DFT results

Within LAK on r²SCAN geometries, an In atom (bonded to 5 O; to 6 O without the defect; 2.17 Å from the defect) at an O vacancy (charge +2; the missing O was bonded to 2 In and 1 Zn; nearest metals In at 2.2 Å, Zn at 2.5 Å, Ga at 2.9 Å, In at 3.4 Å and Zn at 3.5 Å) in a-InGaZnO4 cooled at a rate of 3 × 10¹² K/s (remark: such values missed their lab check, which had only other elements; a learned potential made the glass) is found to have a ¹¹⁵In C_Q of -258 MHz.